Calculated properties

| crystal | symmetry | method | formation energy [eV per atom] | experimental value |
|---|---|---|---|---|
| marcasite-type OsP2 | Pnnm | r²SCAN0 | -0.76 | formation enthalpy = -31.5 kcal/mol, or -0.455 eV/atom (298 K) |